We ran r²SCAN+rVV10 on the reaction AsH3(g) → AsH2* + H* (dissociative adsorption; AsH2 goes to the Ga atom and H to the As atom) at two bonded surface atoms (bare Ga and bare As) on clean Al$_{0.5}$Ga$_{0.5}$As (110) facet (A = 1.36 nm² per surface cell) (remark: one random arrangement of the alloy) and found that its R(As-Ga) in the transition-state geometry, new bond is 2.47 angstrom, its R(H-As) in the transition-state geometry, new bond is 1.77 angstrom, its TS bond length of the As–H bond that is cleaved is 1.87 angstrom and its minimum possible magnitude of the imaginary frequency at the saddle point is 826 cm⁻¹.

When the reaction AsH3(g) → AsH2* + H* (dissociative adsorption; AsH2 goes to the Ga atom and H to the Ge atom) at the two atoms of one dimer (bare Ge and bare Ga) on adsorbate-free Ge(001)-(2×1) (A = 2.56 nm² per surface cell) is calculated with r²SCAN+rVV10, the R(As-Ga) in the transition-state geometry, new bond is 4.14 angstrom, the R(H-Ge) in the transition-state geometry, new bond is 1.59 angstrom, the TS bond length of the As–H bond that is cleaved is 2.21 angstrom and the minimum possible magnitude of the imaginary frequency at the saddle point is 48 cm⁻¹.

When the reaction AsH3(g) → AsH2* + H* (dissociative adsorption; AsH2 goes to the Ga atom and H to the As atom) at two top atoms that surface each other across a trough (bare Ga and bare As) on clean GaAs(110) (1.35 nm² cell) is calculated with r²SCAN+rVV10, the R(As-Ga) in the transition-state geometry, new bond is 2.48 angstrom, the R(H-As) in the transition-state geometry, new bond is 1.72 angstrom, the TS bond length of the As–H bond that is cleaved is 1.94 angstrom and the minimum possible magnitude of the imaginary frequency at the saddle point is 505 cm⁻¹.